Calculated properties

r2SCAN+rVV10 gives a (100)-oriented monoclinic Al3PAs2 surface in C2 (d_slab = 17.8 Å) a surface energy of 1.06 J/m2.
PBEsol predicts that a (11-20)-oriented rhombohedral potassium scandium sulfide KScS2 surface in R-3m (d_slab = 7.6 Å) has a surface energy of 0.59 J/m2.
MACE-MPA-0 (machine-learned potential) gives a (100)-oriented monoclinic Ti6CN2O3 surface in C2/m (d_slab = 19.1 Å) a surface energy of 1.23 J/m2.
MACE-MPA-0 (machine-learned potential) predicts that a (001)-oriented orthorhombic intermetallic Mg5Au6Ga surface in Immm (d_slab = 13.9 Å) has a surface energy of 0.74 J/m2.